Calculated properties

At the revPBE level, the α-AlLiO₂(112̄0) surface (7.1 Å film) shows a calculated E_g^dir of 3.387 eV.

At the RPBE level, Al₄Ni₃ in C2/m (remark: doubtful: it includes the strain energy of another functional's geometry) shows an E_form of -0.36 eV/atom.

According to PBE+D3(BJ), an iodine-for-tellurium substitution (I_Te) (6-fold site) in InSbSeTe₂ in R3m (1 in 14) has a substitution energy of -0.55 eV.

At the r²SCAN level, the WVSi₄(010) surface in Cmmm (7.8 Å film) shows a mean density of states in a window of roughly ±0.2 eV centred on E_F of 0.582 states/eV per atom.

At the HSE06@PBE level, the Sn₂CdBeP₄(100) surface in I4̄ (14.2 Å film) shows a VBM depth below vacuum of 5.03 eV.

At the GGA-PBE level, a neutral O vacancy (site 1 of 2) in BaZrO3 in I4/mcm (30-atom cell) shows an average outward displacement of the defect's nearest neighbors of 0.037 Å and a largest host-atom relaxation distance of 0.073 Å.

According to LDA, a sulfur-for-arsenic substitution (S_As) in a sheet of Zn₂AsBr (1 in 9) (remark: doubtful) has a total magnetization of the cell of 0.499 μB and a largest atomic spin magnetic moment of 0.108 μB.

According to GGA-PBEsol, a carbon-for-nitrogen substitution (C_N) (site 4 of 4) in GeSi₂N₄ in Cc (1 in 16) has a substitution energy of 3.16 eV.

According to AM05, NiCo₂Al₆ in P3̄1m has a net magnetization of 0.10 Bohr magnetons per atom.

According to PW91, ordered W₀.₂₅Mo₀.₇₅Te₀.₅S₁.₅ in Pm has a hole eff. mass (directional harmonic avg.) of 1.009 m_0.

According to GGA-PBEsol, the CoMn₂O₃(001) surface in Immm (4.5 Å film) (remark: doubtful) has a mean density of states in a window of roughly ±0.2 eV centred on E_F of 0.735 states/eV per atom and a spin polarization near the Fermi level of -37.23 %.

According to GGA-PBEsol, Al₂NiRh in P4/mmm has a calculated energy band gap of 0.00 eV.

At the GGA-PBE level, the NiPdGe₂(100) surface in Pmn2₁ (3.5 Å film) shows a workfunction of 4.80 eV.

According to GGA-PBEsol, a neutral oxygen vacancy (V_O) (next to 1 Nb and 2 Ti) in Ti₂WNbO₈ in Cmmm (24-atom cell) has a mean density of states in a window of roughly ±0.4 eV centred on E_F of 0.517 states/eV per atom.

At the vdW-DF-cx level, IrScAs in P6̄2m shows a mean density of states in a window of roughly ±0.4 eV centred on E_F of 0.506 states/eV per atom.

At the GGA-PBEsol level, the Al₄Mg(001) surface in C2/m (12.5 Å film) shows a mean distance to the closest neighbouring atom of 2.849 Å, a geometric slab thickness excluding atomic radii of 11.24 Å and a shortest interatomic distance of 2.840 Å.